formula & symmetry & case & theory & result \\
\hline
Nb10Co2Pt3 & Pmn21 & neutral Co vacancy & r²SCAN & ΔM$_{tot}$ per vacancy 1.33 μB \\
InAl$_{3}$Te$_{6}$ & #145 & - & G0W0 with spin-orbit coupling & calculated VBM–CBM gap 2.0 eV \\
YSc$_{22}$MoSe$_{24}$S$_{24}$ & #1 & - & r²SCAN & density 4.10 g/cm³; E$_{hull}$ (compound itself excluded from the hull) 91 meV atom⁻¹; cohesive energy E$_{c}$ 4.84 eV/atom \\
LiZn$_{2}$BS$_{4}$ & #26 & - & r²SCAN & cell volume per atom 17 Å3/atom \\
ScCu$_{4}$Cd & #216 & - & r²SCAN & E$_{form}$ -0.2 eV/atom \\
Mg2Ta2Ru3 & I4/mmm & - & r²SCAN & E$_{form}$ -0.4 eV/atom \\
Zr$_{2}$NiP$_{2}$ & #194 & - & r²SCAN & cell volume per atom 16 Å3/atom \\
Rb$_{2}$PdGeO$_{4}$ & #2 & - & HSE & calculated VBM–CBM gap 3.2 eV \\
Be$_{6}$BPO$_{4}$N$_{4}$ & #62 & - & r²SCAN+rVV10 & single-particle level of the hole polaron measured from the VBM 1.10 eV; stabilisation energy of the self-trapped hole relative to the delocalised hole 0.15 eV \\
KLaCo$_{3}$Ge$_{3}$ & #129 & - & r²SCAN+rVV10 & cell volume per atom 19 Å3/atom \\
Nb3W2Si3C & P63/mcm & - & r²SCAN+rVV10 & E$_{form}$ -0.5 eV/atom \\
Mn$_{4}$Rh$_{3}$Te$_{4}$ & #215 & - & r²SCAN & E$_{form}$ -0.4 eV/atom \\